compound; space group; functional; remark; result
Fe5Ni6Ge; P4/mmm; DFT-r2SCAN; -; volume 11.3 A^3/atom
Pd(001) on La2O3(0001) (A-type sesquioxide structure); -; r²SCAN+rVV10 with HSE06 band edges; -; electron injection barrier 2.67 eV
Fm-3m PtSn2(111) on I-42m Ag2BaGeS4(100); -; r²SCAN+rVV10 with HSE06 band edges; this method failed a lab check: a barrier's change between two metals on one substrate; "electron injection barrier 1.03 eV; hole injection barrier 0.596 eV"
PdZr on amorphous SiO2; -; r²SCAN with HSE06 band edges; "a learned potential made the glass; doubtful"; hole injection barrier 5.41 eV